Within scalar-relativistic MP2, an isolated pair of neutral Ne and Cr atoms (lowest electronic state found, relative to the separate atoms) (remark: not checked against measurements) is found to have an interatomic potential at 1.5 Å of 5.502 eV, an interatomic potential at 1.6 Å of 3.690 eV, an interatomic potential at 1.8 Å of 1.690 eV, an interatomic potential at 2 Å of 0.857 eV, an interatomic potential at 2.2 Å of 0.478 eV and an interatomic potential at 2.4 Å of 0.283 eV.

the isolated neutral Y–Re diatomic system (lowest electronic state found, relative to the separated-atom limit) was studied in scalar-relativistic r2SCAN (remark: not checked against measurements), where its interatomic potential at 0.35 Å equals 9870.2 eV, its interatomic potential at 0.4 Å equals 6782.2 eV, its interatomic potential at 0.45 Å equals 4767.5 eV, its interatomic potential at 0.5 Å equals 3372.0 eV, its interatomic potential at 0.6 Å equals 1775.8 eV and its interatomic potential at 0.7 Å equals 1013.7 eV.

the isolated neutral S–Fe diatomic system (lowest electronic state found, relative to the separated-atom limit) was studied in scalar-relativistic Hartree-Fock (remark: not checked against measurements), where its interatomic potential at 0.2 Å equals 7962.2 eV, its interatomic potential at 0.25 Å equals 5045.3 eV, its interatomic potential at 0.3 Å equals 3296.9 eV, its interatomic potential at 0.35 Å equals 2243.6 eV, its interatomic potential at 0.4 Å equals 1568.1 eV and its interatomic potential at 0.45 Å equals 1125.1 eV.

the isolated neutral Zr–Ag diatomic system (lowest electronic state found, relative to the separated-atom limit) was studied in scalar-relativistic LDA (remark: not checked against measurements), where its interatomic potential at 2.2 Å equals -1.649 eV and its interatomic potential at 2.4 Å equals -2.304 eV.

the isolated neutral Ca–As diatomic system (lowest electronic state found, relative to the separated-atom limit) was studied in scalar-relativistic CCSD(T) (remark: not checked against measurements), where its interatomic potential at 0.5 Å equals 1213.1 eV, its interatomic potential at 0.6 Å equals 668.5 eV, its interatomic potential at 0.7 Å equals 405.1 eV, its interatomic potential at 0.8 Å equals 262.3 eV, its interatomic potential at 0.9 Å equals 173.8 eV and its interatomic potential at 1 Å equals 115.4 eV.

an isolated pair of neutral Na and Al atoms (lowest electronic state found, relative to the separate atoms) was studied in scalar-relativistic MP2 (remark: not checked against measurements), where its interatomic potential at 0.1 Å equals 10697.0 eV, its interatomic potential at 0.125 Å equals 7514.7 eV, its interatomic potential at 0.15 Å equals 5558.2 eV, its interatomic potential at 0.2 Å equals 3324.1 eV, its interatomic potential at 0.25 Å equals 2111.1 eV and its interatomic potential at 0.3 Å equals 1397.8 eV.

the isolated neutral Fe–As diatomic system (lowest electronic state found, relative to the separated-atom limit) was studied in scalar-relativistic MP2 (remark: not checked against measurements), where its interatomic potential at 1.6 Å equals 4.717 eV, its interatomic potential at 1.8 Å equals 1.100 eV and its interatomic potential at 2 Å equals -0.314 eV.

the isolated neutral S–Cs diatomic system (lowest electronic state found, relative to the separated-atom limit) was studied in scalar-relativistic CCSD(T) (remark: not checked against measurements), where its interatomic potential at 0.9 Å equals 247.4 eV, its interatomic potential at 1 Å equals 170.6 eV, its interatomic potential at 1.1 Å equals 118.2 eV, its interatomic potential at 1.2 Å equals 81.22 eV, its interatomic potential at 1.3 Å equals 54.68 eV and its interatomic potential at 1.4 Å equals 36.49 eV.

the isolated neutral Y–Mo diatomic system (lowest electronic state found, relative to the separated-atom limit) was studied in scalar-relativistic ωB97M-V (remark: not checked against measurements), where its interatomic potential at 0.7 Å equals 805.5 eV, its interatomic potential at 0.8 Å equals 499.6 eV, its interatomic potential at 0.9 Å equals 310.0 eV, its interatomic potential at 1 Å equals 192.6 eV, its interatomic potential at 1.1 Å equals 119.9 eV and its interatomic potential at 1.2 Å equals 74.93 eV.

Within scalar-relativistic MP2, an isolated pair of neutral N and Re atoms (lowest electronic state found, relative to the separate atoms) (remark: not checked against measurements) is found to have an interatomic potential at 0.5 Å of 779.4 eV, an interatomic potential at 0.6 Å of 427.8 eV and an interatomic potential at 0.7 Å of 238.7 eV.

the isolated neutral Se–Sn diatomic system (lowest electronic state found, relative to the separated-atom limit) was studied in scalar-relativistic MP2 (remark: not checked against measurements), where its interatomic potential at 1.2 Å equals 77.30 eV, its interatomic potential at 1.3 Å equals 49.65 eV, its interatomic potential at 1.4 Å equals 31.39 eV, its interatomic potential at 1.5 Å equals 19.03 eV, its interatomic potential at 1.6 Å equals 10.58 eV and its interatomic potential at 1.8 Å equals 0.971 eV.

an isolated pair of neutral Sn and Hf atoms (lowest electronic state found, relative to the separate atoms) was studied in scalar-relativistic PBE0 (remark: not checked against measurements), where its interatomic potential at 0.9 Å equals 430.2 eV and its interatomic potential at 1 Å equals 271.9 eV.